Computed values

With LAK with a full core hole on r2SCAN geometries, we obtain for an O atom (neighbours Zn at 1.97 Å (which has 4 O), In at 2.06 Å (4 O), Zn at 2.13 Å (4 O), In at 2.28 Å (6 O)) in amorphous indium-zinc oxide (1:2 In:Zn) (defect-free, quenched sample 5, 1 eV broadening, energy scale calibrated to ZnO's measured peak) (remark: such values missed their lab check; a learned potential made the glass) an O K-edge absorption onset at a cross section of 0.25 Mb of 531.02 eV, an O K-edge XAS centroid (528–548 eV) of 538.05 eV, a photon energy of the 1st of 3 absorption maxima at the oxygen K edge of 533.8 eV, an energy of the 2nd of 3 maxima in the oxygen K-edge X-ray absorption spectrum of 536.4 eV and a position of the 3rd of 3 oxygen K-edge X-ray absorption peaks of 540.9 eV.
With r2SCAN with half a core hole, we obtain for an O atom (neighbours Ga at 1.83 Å (which has 4 O), Ga at 1.92 Å (4 O), Ga at 2.15 Å (5 O)) in amorphous In-Ga-Zn oxide (In:Ga:Zn = 1:4:1) (defect-free, quenched sample 2, 1 eV broadening, energy scale calibrated to ZnO's measured peak) (remark: such values missed their lab check; a learned potential made the glass) an O K-edge absorption onset at a cross section of 0.25 Mb of 532.52 eV, an O K-edge XAS centroid (528–548 eV) of 538.84 eV, a photon energy of the 1st of 3 absorption maxima at the oxygen K edge of 534.3 eV, an energy of the 2nd of 3 maxima in the oxygen K-edge X-ray absorption spectrum of 536.9 eV and a position of the 3rd of 3 oxygen K-edge X-ray absorption peaks of 539.7 eV.
With r2SCAN with a full core hole, we obtain for an O atom (neighbours Ga at 1.89 Å (which has 4 O), Zn at 1.92 Å (3 O), Zn at 2.15 Å (4 O), Zn at 2.25 Å (5 O)) in amorphous gallium-zinc oxide (1:5 Ga:Zn) (defect-free, quenched sample 3, 1 eV broadening, energy scale calibrated to ZnO's measured peak) (remark: such values missed their lab check; a learned potential made the glass) an O K-edge absorption onset at a cross section of 0.25 Mb of 532.17 eV, an O K-edge XAS centroid (528–548 eV) of 538.20 eV and a photon energy hν of the single maximum in the O K-edge photoabsorption cross-section of 534.0 eV.
Calculations on an O atom (neighbours Ga at 1.91 Å (which has 5 O), In at 2.12 Å (6 O), In at 2.13 Å (5 O); 2.78 Å from the defect) at an O vacancy (charge 0; the missing O was bonded to 1 In and 2 Ga; nearest metals In at 1.5 Å, Ga at 1.8 Å, Ga at 2.5 Å, Ga at 3.4 Å and Ga at 3.7 Å) in amorphous In-Ga oxide (In:Ga = 1:5) (1 eV broadening, energy scale calibrated to ZnO's measured peak) with r2SCAN with half a core hole (remark: such values missed their lab check; a learned potential made the glass) yield an O K-edge absorption onset at a cross section of 0.25 Mb of 531.43 eV, an O K-edge XAS centroid (528–548 eV) of 538.72 eV, a photon energy of the 1st of 4 absorption maxima at the oxygen K edge of 533.2 eV, an energy of the 2nd of 4 maxima in the oxygen K-edge X-ray absorption spectrum of 535.5 eV, a position of the 3rd of 4 oxygen K-edge X-ray absorption peaks of 539.0 eV and an energy position of peak 4 of 4 in the O K-edge X-ray absorption near-edge structure of 543.1 eV.
Calculations on an O atom (neighbours Ga at 1.85 Å (which has 4 O), In at 2.01 Å (5 O), In at 2.09 Å (5 O)) in non-crystalline In–Ga–Zn oxide with [In]:[Ga]:[Zn] = 1:2:1 (defect-free, quenched sample 5, 1 eV broadening, energy scale calibrated to ZnO's measured peak) with r2SCAN with half a core hole (remark: such values missed their lab check; a learned potential made the glass) yield an O K-edge absorption onset at a cross section of 0.25 Mb of 531.93 eV, an O K-edge XAS centroid (528–548 eV) of 539.22 eV, a photon energy of the 1st of 3 absorption maxima at the oxygen K edge of 534.4 eV, an energy of the 2nd of 3 maxima in the oxygen K-edge X-ray absorption spectrum of 538.2 eV and a position of the 3rd of 3 oxygen K-edge X-ray absorption peaks of 540.9 eV.
Calculations on an O atom (neighbours Ga at 1.82 Å (which has 4 O), In at 2.08 Å (6 O), In at 2.14 Å (6 O)) in non-crystalline In–Ga–Zn oxide with [In]:[Ga]:[Zn] = 3:2:1 (defect-free, quenched sample 1, 1 eV broadening, energy scale calibrated to ZnO's measured peak) with r2SCAN with half a core hole (remark: such values missed their lab check; a learned potential made the glass) yield an O K-edge absorption onset at a cross section of 0.25 Mb of 531.67 eV, an O K-edge XAS centroid (528–548 eV) of 538.82 eV, a photon energy of the 1st of 4 absorption maxima at the oxygen K edge of 534.3 eV, an energy of the 2nd of 4 maxima in the oxygen K-edge X-ray absorption spectrum of 537.0 eV, a position of the 3rd of 4 oxygen K-edge X-ray absorption peaks of 539.1 eV and an energy position of peak 4 of 4 in the O K-edge X-ray absorption near-edge structure of 546.0 eV.
Calculations on an O atom (of a hydroxyl; neighbours Ga at 2.03 Å (which has 5 O), Ga at 2.10 Å (5 O), In at 2.31 Å (6 O); H at 0.971 Å; 0.97 Å from the defect) at interstitial H (charge +1; as a hydroxyl; nearest metals Ga at 2.5 Å, In at 2.6 Å, Ga at 2.6 Å, Ga at 2.7 Å and In at 2.8 Å) in amorphous indium-gallium oxide (1:1 In:Ga) (1 eV broadening, energy scale calibrated to ZnO's measured peak) with r2SCAN with a full core hole (remark: such values missed their lab check; a learned potential made the glass; includes a lasting rearrangement of the glass) yield an O K-edge absorption onset at a cross section of 0.25 Mb of 533.61 eV, an O K-edge XAS centroid (528–548 eV) of 539.74 eV, a photon energy of the 1st of 3 absorption maxima at the oxygen K edge of 536.2 eV, an energy of the 2nd of 3 maxima in the oxygen K-edge X-ray absorption spectrum of 538.8 eV and a position of the 3rd of 3 oxygen K-edge X-ray absorption peaks of 542.6 eV.
Calculations on a random O atom in amorphous indium-gallium oxide (3:1 In:Ga) (defect-free) with LAK with a full core hole on r2SCAN geometries (remark: such values missed their lab check; a learned potential made the glass) yield a mean O K-edge absorption onset over 64 sites (cross-section threshold 0.25 Mb, 1 eV broadening, calibrated to the measured ZnO peak) of 531.86 eV, an onset energy E_onset of the O K absorption edge at 0.25 Mb (smallest of 64 site values, 1 eV broadening, calibrated against the measured ZnO peak) of 530.85 eV, a 64-site maximum of the O K-shell photoabsorption threshold E_th (0.25 Mb crossing, 1 eV smearing, calibrated to the experimental ZnO peak position) of 532.94 eV, a site-to-site variation in the oxygen K-edge onset (1σ, 64 sites) of 0.44 eV, a site-averaged oxygen K-edge X-ray absorption onset for the 12 atoms bound to 2 indium and 1 gallium (taken at 0.25 Mb after 1 eV broadening and calibration to the experimental peak of ZnO) of 531.76 eV and a site-averaged oxygen K-edge X-ray absorption onset for the 6 atoms bound to 2 indium and 2 gallium (taken at 0.25 Mb after 1 eV broadening and calibration to the experimental peak of ZnO) of 532.32 eV.
With r2SCAN with a full core hole, we obtain for an O atom (neighbours Ga at 1.86 Å (which has 4 O), Ga at 2.06 Å (6 O), In at 2.20 Å (5 O), In at 2.23 Å (5 O)) in amorphous In-Ga-Zn oxide (In:Ga:Zn = 2:3:1) (defect-free, quenched sample 4, 1 eV broadening, energy scale calibrated to ZnO's measured peak) (remark: such values missed their lab check; a learned potential made the glass) an O K-edge absorption onset at a cross section of 0.25 Mb of 532.32 eV, an O K-edge XAS centroid (528–548 eV) of 538.59 eV, a photon energy of the 1st of 2 absorption maxima at the oxygen K edge of 533.6 eV and an energy of the 2nd of 2 maxima in the oxygen K-edge X-ray absorption spectrum of 539.3 eV.
Calculations on an O atom (neighbours Zn at 1.93 Å (which has 4 O), Zn at 1.97 Å (4 O), Zn at 2.02 Å (4 O), Ga at 2.07 Å (5 O)) in amorphous gallium-zinc oxide (1:2 Ga:Zn) (defect-free, quenched sample 7, 1 eV broadening, energy scale calibrated to ZnO's measured peak) with LAK with a full core hole on r2SCAN geometries (remark: such values missed their lab check; a learned potential made the glass) yield an O K-edge absorption onset at a cross section of 0.25 Mb of 532.13 eV, an O K-edge XAS centroid (528–548 eV) of 538.65 eV, a photon energy of the 1st of 2 absorption maxima at the oxygen K edge of 534.2 eV and an energy of the 2nd of 2 maxima in the oxygen K-edge X-ray absorption spectrum of 539.0 eV.
Calculations on an O atom (neighbours Ga at 2.00 Å (which has 5 O), In at 2.09 Å (5 O), In at 2.15 Å (5 O), In at 2.36 Å (6 O)) in non-crystalline In–Ga–Zn oxide with [In]:[Ga]:[Zn] = 10:1:1 (defect-free, quenched sample 6, 1 eV broadening, energy scale calibrated to ZnO's measured peak) with r2SCAN with a full core hole (remark: such values missed their lab check; a learned potential made the glass) yield an O K-edge absorption onset at a cross section of 0.25 Mb of 531.49 eV, an O K-edge XAS centroid (528–548 eV) of 538.49 eV, a photon energy of the 1st of 2 absorption maxima at the oxygen K edge of 533.6 eV and an energy of the 2nd of 2 maxima in the oxygen K-edge X-ray absorption spectrum of 538.7 eV.
With r2SCAN with a full core hole, we obtain for an O atom (neighbours Ga at 1.80 Å (which has 4 O), Zn at 1.87 Å (4 O), Zn at 1.99 Å (3 O)) in non-crystalline In–Ga–Zn oxide with [In]:[Ga]:[Zn] = 1:3:2 (defect-free, quenched sample 8, 1 eV broadening, energy scale calibrated to ZnO's measured peak) (remark: such values missed their lab check; a learned potential made the glass) an O K-edge absorption onset at a cross section of 0.25 Mb of 532.35 eV, an O K-edge XAS centroid (528–548 eV) of 538.72 eV, a photon energy of the 1st of 3 absorption maxima at the oxygen K edge of 534.2 eV, an energy of the 2nd of 3 maxima in the oxygen K-edge X-ray absorption spectrum of 537.2 eV and a position of the 3rd of 3 oxygen K-edge X-ray absorption peaks of 544.9 eV.
With LAK with a full core hole on r2SCAN geometries, we obtain for an O atom (neighbours Zn at 1.96 Å (which has 4 O), In at 2.10 Å (4 O), In at 2.24 Å (6 O), In at 2.37 Å (6 O)) in non-crystalline InGaZnO4 formed by cooling at 270 kelvin per picosecond (defect-free, quenched sample 6, 1 eV broadening, energy scale calibrated to ZnO's measured peak) (remark: such values missed their lab check; a learned potential made the glass) an O K-edge absorption onset at a cross section of 0.25 Mb of 531.58 eV, an O K-edge XAS centroid (528–548 eV) of 538.00 eV and a photon energy hν of the single maximum in the O K-edge photoabsorption cross-section of 534.8 eV.
Calculations on an O atom (neighbours Zn at 1.94 Å (which has 4 O), In at 2.16 Å (6 O), In at 2.33 Å (6 O), In at 2.34 Å (5 O)) in non-crystalline In–Ga–Zn oxide with [In]:[Ga]:[Zn] = 3:1:2 (defect-free, quenched sample 7, 1 eV broadening, energy scale calibrated to ZnO's measured peak) with r2SCAN with a full core hole (remark: such values missed their lab check; a learned potential made the glass) yield an O K-edge absorption onset at a cross section of 0.25 Mb of 531.61 eV, an O K-edge XAS centroid (528–548 eV) of 538.05 eV, a photon energy of the 1st of 2 absorption maxima at the oxygen K edge of 533.3 eV and an energy of the 2nd of 2 maxima in the oxygen K-edge X-ray absorption spectrum of 536.9 eV.
Calculations on an O atom (neighbours In at 2.11 Å (which has 5 O), In at 2.14 Å (5 O), In at 2.33 Å (6 O), In at 2.39 Å (6 O); 2.53 Å from the defect) at an O vacancy (charge +2; the missing O was bonded to 3 In; nearest metals In at 2.3 Å, In at 2.3 Å, In at 2.6 Å, In at 3.0 Å and In at 3.5 Å) in amorphous-phase In2O3 (1 eV broadening, energy scale calibrated to ZnO's measured peak) with r2SCAN with half a core hole (remark: such values missed their lab check; a learned potential made the glass; includes a lasting rearrangement of the glass) yield an O K-edge absorption onset at a cross section of 0.25 Mb of 530.57 eV, an O K-edge XAS centroid (528–548 eV) of 538.28 eV, a photon energy of the 1st of 3 absorption maxima at the oxygen K edge of 534.0 eV, an energy of the 2nd of 3 maxima in the oxygen K-edge X-ray absorption spectrum of 538.9 eV and a position of the 3rd of 3 oxygen K-edge X-ray absorption peaks of 542.1 eV.
Calculations on an O atom (neighbours Ga at 1.84 Å (which has 4 O), Zn at 2.04 Å (3 O), Zn at 2.06 Å (4 O), Zn at 2.10 Å (5 O); 2.65 Å from the defect) at an O vacancy (charge 0; the missing O was bonded to 1 Ga and 2 Zn; nearest metals Ga at 1.5 Å, Zn at 1.6 Å, Zn at 2.5 Å, Ga at 3.2 Å and Ga at 3.5 Å) in amorphous Ga-Zn oxide (Ga:Zn = 5:1) (1 eV broadening, energy scale calibrated to ZnO's measured peak) with LAK with a full core hole on r2SCAN geometries (remark: such values missed their lab check; a learned potential made the glass) yield an O K-edge absorption onset at a cross section of 0.25 Mb of 532.17 eV, an O K-edge XAS centroid (528–548 eV) of 538.42 eV, a photon energy of the 1st of 5 absorption maxima at the oxygen K edge of 533.6 eV, an energy of the 2nd of 5 maxima in the oxygen K-edge X-ray absorption spectrum of 535.2 eV, a position of the 3rd of 5 oxygen K-edge X-ray absorption peaks of 538.1 eV and an energy position of peak 4 of 5 in the O K-edge X-ray absorption near-edge structure of 541.4 eV.
Calculations on an O atom (neighbours Zn at 1.89 Å (which has 4 O), In at 2.03 Å (5 O), In at 2.12 Å (5 O)) in amorphous In-Ga-Zn oxide (In:Ga:Zn = 3:1:1) (defect-free, quenched sample 5, 1 eV broadening, energy scale calibrated to ZnO's measured peak) with r2SCAN with a full core hole (remark: such values missed their lab check; a learned potential made the glass) yield an O K-edge absorption onset at a cross section of 0.25 Mb of 531.24 eV, an O K-edge XAS centroid (528–548 eV) of 538.43 eV, a photon energy of the 1st of 3 absorption maxima at the oxygen K edge of 532.8 eV, an energy of the 2nd of 3 maxima in the oxygen K-edge X-ray absorption spectrum of 535.0 eV and a position of the 3rd of 3 oxygen K-edge X-ray absorption peaks of 537.5 eV.
With r2SCAN with a full core hole, we obtain for an O atom (neighbours Zn at 1.92 Å (which has 4 O), Zn at 2.03 Å (5 O), Zn at 2.08 Å (4 O), In at 2.24 Å (6 O)) in amorphous In-Ga-Zn oxide (In:Ga:Zn = 1:3:6) (defect-free, quenched sample 5, 1 eV broadening, energy scale calibrated to ZnO's measured peak) (remark: such values missed their lab check; a learned potential made the glass) an O K-edge absorption onset at a cross section of 0.25 Mb of 531.85 eV, an O K-edge XAS centroid (528–548 eV) of 538.32 eV, a photon energy of the 1st of 2 absorption maxima at the oxygen K edge of 534.0 eV and an energy of the 2nd of 2 maxima in the oxygen K-edge X-ray absorption spectrum of 537.9 eV.
With LAK with a full core hole on r2SCAN geometries, we obtain for an O atom (neighbours In at 2.08 Å (which has 5 O), Zn at 2.17 Å (4 O), In at 2.17 Å (5 O), In at 2.23 Å (6 O); 2.51 Å from the defect) at an O vacancy (charge 0; the missing O was bonded to 1 In, 1 Ga and 2 Zn; nearest metals Ga at 1.5 Å, Zn at 1.7 Å, Zn at 2.1 Å, In at 2.4 Å and Zn at 3.4 Å) in non-crystalline In–Ga–Zn oxide with [In]:[Ga]:[Zn] = 4:2:3 (1 eV broadening, energy scale calibrated to ZnO's measured peak) (remark: such values missed their lab check; a learned potential made the glass) an O K-edge absorption onset at a cross section of 0.25 Mb of 531.19 eV, an O K-edge XAS centroid (528–548 eV) of 538.34 eV, a photon energy of the 1st of 4 absorption maxima at the oxygen K edge of 533.1 eV, an energy of the 2nd of 4 maxima in the oxygen K-edge X-ray absorption spectrum of 538.1 eV, a position of the 3rd of 4 oxygen K-edge X-ray absorption peaks of 540.4 eV and an energy position of peak 4 of 4 in the O K-edge X-ray absorption near-edge structure of 542.2 eV.
Calculations on an O atom (neighbours In at 2.01 Å (which has 5 O), In at 2.02 Å (5 O), In at 2.11 Å (6 O)) in amorphous indium-zinc oxide (5:1 In:Zn) (defect-free, quenched sample 7, rearranged to a lower form, 1 eV broadening, energy scale calibrated to ZnO's measured peak) with LAK with a full core hole on r2SCAN geometries (remark: such values missed their lab check; a learned potential made the glass) yield an O K-edge absorption onset at a cross section of 0.25 Mb of 531.55 eV, an O K-edge XAS centroid (528–548 eV) of 538.21 eV, a photon energy of the 1st of 4 absorption maxima at the oxygen K edge of 533.2 eV, an energy of the 2nd of 4 maxima in the oxygen K-edge X-ray absorption spectrum of 534.9 eV, a position of the 3rd of 4 oxygen K-edge X-ray absorption peaks of 539.2 eV and an energy position of peak 4 of 4 in the O K-edge X-ray absorption near-edge structure of 546.8 eV.
Calculations on an O atom (neighbours Ga at 1.89 Å (which has 5 O), Zn at 2.10 Å (5 O), In at 2.16 Å (5 O), In at 2.37 Å (6 O)) in amorphous In-Ga-Zn oxide (In:Ga:Zn = 2:1:1) (defect-free, quenched sample 5, 1 eV broadening, energy scale calibrated to ZnO's measured peak) with LAK with a full core hole on r2SCAN geometries (remark: such values missed their lab check; a learned potential made the glass) yield an O K-edge absorption onset at a cross section of 0.25 Mb of 531.68 eV, an O K-edge XAS centroid (528–548 eV) of 538.56 eV, a photon energy of the 1st of 3 absorption maxima at the oxygen K edge of 534.0 eV, an energy of the 2nd of 3 maxima in the oxygen K-edge X-ray absorption spectrum of 536.8 eV and a position of the 3rd of 3 oxygen K-edge X-ray absorption peaks of 540.4 eV.
With r2SCAN with half a core hole, we obtain for an O atom (of a hydroxyl; neighbours Ga at 1.95 Å (which has 5 O), Zn at 2.10 Å (4 O), Zn at 2.10 Å (5 O); H at 1.000 Å; 1.0 Å from the defect) at interstitial H (charge +1; as a hydroxyl; nearest metals Ga at 2.4 Å, Zn at 2.5 Å, Zn at 2.5 Å, Ga at 2.7 Å and Ga at 2.8 Å) in amorphous Ga-Zn oxide (Ga:Zn = 2:1) (1 eV broadening, energy scale calibrated to ZnO's measured peak) (remark: such values missed their lab check; a learned potential made the glass) an O K-edge absorption onset at a cross section of 0.25 Mb of 534.35 eV, an O K-edge XAS centroid (528–548 eV) of 540.24 eV and a photon energy hν of the single maximum in the O K-edge photoabsorption cross-section of 540.5 eV.
With LAK with a full core hole on r2SCAN geometries, we obtain for the mean spectrum of 8 random O atoms in non-crystalline In–Ga–Zn oxide with [In]:[Ga]:[Zn] = 2:2:1 (defect-free, quenched sample 6, 1 eV broadening, energy scale calibrated to ZnO's measured peak) (remark: such values missed their lab check; a learned potential made the glass) an O K-edge absorption onset at a cross section of 0.25 Mb of 531.85 eV, an O K-edge XAS centroid (528–548 eV) of 538.55 eV and a photon energy hν of the single maximum in the O K-edge photoabsorption cross-section of 534.0 eV.
Calculations on an O atom (neighbours Ga at 1.86 Å (which has 4 O), In at 2.17 Å (5 O), In at 2.22 Å (7 O), In at 2.41 Å (7 O)) in amorphous In-Ga oxide (In:Ga = 2:1) (defect-free, quenched sample 4, 1 eV broadening, energy scale calibrated to ZnO's measured peak) with LAK with a full core hole on r2SCAN geometries (remark: such values missed their lab check; a learned potential made the glass) yield an O K-edge absorption onset at a cross section of 0.25 Mb of 532.06 eV, an O K-edge XAS centroid (528–548 eV) of 538.38 eV, a photon energy of the 1st of 2 absorption maxima at the oxygen K edge of 533.5 eV and an energy of the 2nd of 2 maxima in the oxygen K-edge X-ray absorption spectrum of 538.5 eV.
With LAK with a full core hole on r2SCAN geometries, we obtain for an O atom (of a hydroxyl; neighbours Zn at 2.01 Å (which has 5 O), Zn at 2.01 Å (4 O), Zn at 2.02 Å (4 O); H at 0.971 Å; 0.97 Å from the defect) at interstitial H (charge +1; as a hydroxyl; nearest metals Zn at 2.2 Å, Zn at 2.4 Å, Zn at 2.4 Å, Zn at 2.5 Å and Zn at 3.2 Å) in non-crystalline In–Ga–Zn oxide with [In]:[Ga]:[Zn] = 2:1:3 (1 eV broadening, energy scale calibrated to ZnO's measured peak) (remark: such values missed their lab check; a learned potential made the glass; includes a lasting rearrangement of the glass) an O K-edge absorption onset at a cross section of 0.25 Mb of 533.65 eV, an O K-edge XAS centroid (528–548 eV) of 539.79 eV, a photon energy of the 1st of 2 absorption maxima at the oxygen K edge of 535.4 eV and an energy of the 2nd of 2 maxima in the oxygen K-edge X-ray absorption spectrum of 538.4 eV.
Calculations on an O atom (neighbours Zn at 1.93 Å (which has 4 O), Zn at 1.93 Å (4 O), In at 2.02 Å (4 O)) in amorphous indium-zinc oxide (1:3 In:Zn) (defect-free, quenched sample 6, 1 eV broadening, energy scale calibrated to ZnO's measured peak) with LAK with a full core hole on r2SCAN geometries (remark: such values missed their lab check; a learned potential made the glass) yield an O K-edge absorption onset at a cross section of 0.25 Mb of 531.30 eV, an O K-edge XAS centroid (528–548 eV) of 538.56 eV and a photon energy hν of the single maximum in the O K-edge photoabsorption cross-section of 536.0 eV.
With LAK with a full core hole on r2SCAN geometries, we obtain for an O atom (of a hydroxyl; neighbours Zn at 2.06 Å (which has 5 O), Zn at 2.14 Å (6 O), In at 2.18 Å (6 O); H at 0.972 Å; 0.97 Å from the defect) at interstitial H (charge +1; as a hydroxyl; nearest metals Zn at 2.5 Å, Zn at 2.5 Å, Zn at 2.5 Å, In at 2.7 Å and In at 2.8 Å) in amorphous In-Zn oxide (In:Zn = 1:1) (1 eV broadening, energy scale calibrated to ZnO's measured peak) (remark: such values missed their lab check; a learned potential made the glass; includes a lasting rearrangement of the glass) an O K-edge absorption onset at a cross section of 0.25 Mb of 533.62 eV, an O K-edge XAS centroid (528–548 eV) of 539.48 eV and a photon energy hν of the single maximum in the O K-edge photoabsorption cross-section of 537.0 eV.
Calculations on an O atom (neighbours Ga at 1.87 Å (which has 4 O), In at 2.11 Å (5 O), In at 2.19 Å (6 O); 2.53 Å from the defect) at an O vacancy (charge +2; the missing O was bonded to 3 Ga; nearest metals Ga at 1.9 Å, Ga at 2.2 Å, Ga at 2.6 Å, In at 2.8 Å and Ga at 3.1 Å) in amorphous indium-gallium oxide (1:2 In:Ga) (1 eV broadening, energy scale calibrated to ZnO's measured peak) with r2SCAN with a full core hole (remark: such values missed their lab check; a learned potential made the glass; includes a lasting rearrangement of the glass) yield an O K-edge absorption onset at a cross section of 0.25 Mb of 531.96 eV, an O K-edge XAS centroid (528–548 eV) of 538.05 eV, a photon energy of the 1st of 3 absorption maxima at the oxygen K edge of 533.1 eV, an energy of the 2nd of 3 maxima in the oxygen K-edge X-ray absorption spectrum of 536.3 eV and a position of the 3rd of 3 oxygen K-edge X-ray absorption peaks of 544.7 eV.
Calculations on an O atom (of a hydroxyl; neighbours Ga at 1.83 Å (which has 4 O), Ga at 1.92 Å (5 O); H at 1.013 Å; 1.01 Å from the defect) at interstitial H (charge +1; as a hydroxyl; nearest metals Zn at 2.5 Å, Ga at 2.5 Å, Ga at 2.5 Å, Ga at 2.6 Å and Zn at 2.8 Å) in amorphous gallium-zinc oxide (1:1 Ga:Zn) (1 eV broadening, energy scale calibrated to ZnO's measured peak) with LAK with a full core hole on r2SCAN geometries (remark: such values missed their lab check; a learned potential made the glass; includes a lasting rearrangement of the glass) yield an O K-edge absorption onset at a cross section of 0.25 Mb of 533.97 eV, an O K-edge XAS centroid (528–548 eV) of 540.08 eV, a photon energy of the 1st of 3 absorption maxima at the oxygen K edge of 535.5 eV, an energy of the 2nd of 3 maxima in the oxygen K-edge X-ray absorption spectrum of 539.3 eV and a position of the 3rd of 3 oxygen K-edge X-ray absorption peaks of 541.5 eV.
Calculations on an O atom (of a hydroxyl; neighbours Ga at 2.07 Å (which has 5 O), In at 2.12 Å (4 O); H at 0.979 Å; 0.98 Å from the defect) at interstitial H (charge +1; as a hydroxyl; nearest metals Ga at 2.5 Å, In at 2.6 Å, In at 2.7 Å, Ga at 2.9 Å and Zn at 3.0 Å) in non-crystalline In–Ga–Zn oxide with [In]:[Ga]:[Zn] = 1:1:2 (1 eV broadening, energy scale calibrated to ZnO's measured peak) with r2SCAN with a full core hole (remark: such values missed their lab check; a learned potential made the glass) yield an O K-edge absorption onset at a cross section of 0.25 Mb of 532.66 eV, an O K-edge XAS centroid (528–548 eV) of 539.12 eV, a photon energy of the 1st of 2 absorption maxima at the oxygen K edge of 536.7 eV and an energy of the 2nd of 2 maxima in the oxygen K-edge X-ray absorption spectrum of 540.6 eV.
With r2SCAN with half a core hole, we obtain for an O atom (neighbours Ga at 1.81 Å (which has 4 O), Zn at 2.00 Å (4 O), In at 2.11 Å (5 O)) in non-crystalline In–Ga–Zn oxide with [In]:[Ga]:[Zn] = 2:1:2 (defect-free, quenched sample 6, 1 eV broadening, energy scale calibrated to ZnO's measured peak) (remark: such values missed their lab check; a learned potential made the glass) an O K-edge absorption onset at a cross section of 0.25 Mb of 532.30 eV, an O K-edge XAS centroid (528–548 eV) of 538.64 eV, a photon energy of the 1st of 3 absorption maxima at the oxygen K edge of 534.6 eV, an energy of the 2nd of 3 maxima in the oxygen K-edge X-ray absorption spectrum of 536.9 eV and a position of the 3rd of 3 oxygen K-edge X-ray absorption peaks of 544.5 eV.
Calculations on an O atom (of a hydroxyl; neighbours Zn at 1.99 Å (which has 5 O), Zn at 2.03 Å (4 O), Zn at 2.15 Å (5 O); H at 0.967 Å; 0.97 Å from the defect) at interstitial H (charge +1; as a hydroxyl; nearest metals Zn at 2.2 Å, Zn at 2.3 Å, Zn at 2.5 Å, Zn at 2.8 Å and Zn at 2.9 Å) in amorphous In-Zn oxide (In:Zn = 1:5) (1 eV broadening, energy scale calibrated to ZnO's measured peak) with r2SCAN with half a core hole (remark: such values missed their lab check; a learned potential made the glass) yield an O K-edge absorption onset at a cross section of 0.25 Mb of 532.66 eV, an O K-edge XAS centroid (528–548 eV) of 540.19 eV, a photon energy of the 1st of 3 absorption maxima at the oxygen K edge of 536.2 eV, an energy of the 2nd of 3 maxima in the oxygen K-edge X-ray absorption spectrum of 539.5 eV and a position of the 3rd of 3 oxygen K-edge X-ray absorption peaks of 541.7 eV.